Calculated properties

With r²SCAN, we obtain for MgZnO2 (Pmc21) with Ga on 6.25% of the Zn sites (1.3×10²¹ cm⁻³) (ordered alloy, periodic array of neutral dopants, at the undoped r2SCAN lattice, site symmetry m) (remark: not checked against measurements) an average first-shell distance around gallium of 1.882 Å, a smallest interatomic separation between Ga and its nearest neighbors (NN) of 1.875 Å, a maximum Ga–ligand bond length of 1.889 Å, a Ga offset from the regular lattice position of 0.00 Å and a mean undoped-host bond length at the substitution site of 1.982 Å.